DFT results

[r²SCAN] Sc3Hf4N8 in R-3m, (0001) surface (remark: on (0001), O next to Hf, H to N): r2SCAN dissociative adsorption energy of H2O (adjacent fragments) = -1.37 eV
[r²SCAN] ordered W3Ge0.5Si0.5(001) in P4mm, tetragonal (remark: on the Si side of (001), next to Si): r2SCAN dissociative adsorption energy of H2O (adjacent fragments) = -1.80 eV
[r²SCAN] RhIrP in F-43m, (110) surface (remark: on (110), next to Ir and Rh): r2SCAN dissociative adsorption energy of H2O (adjacent fragments) = -0.62 eV
[r²SCAN] MgRuRhIrGeSi(001) in Pnma, orthorhombic (remark: on (001), O next to Mg and Rh, H to Ir): r2SCAN dissociative adsorption energy of H2O (adjacent fragments) = -0.99 eV
[r²SCAN] Zr4C3N(01-18) in R-3m, rhombohedral (remark: on (01−18), O next to Zr, H to C): r2SCAN dissociative adsorption energy of H2O (adjacent fragments) = -1.43 eV
[r²SCAN] Sc5Hf6N12(0001) in P-3m1, trigonal (remark: on (0001), O next to Hf, H to N): r2SCAN dissociative adsorption energy of H2O (adjacent fragments) = -1.46 eV
[r²SCAN] ReCoB(112) in Pnma, orthorhombic (remark: on (112), next to Co and Re): r2SCAN dissociative adsorption energy of H2O (adjacent fragments) = -1.08 eV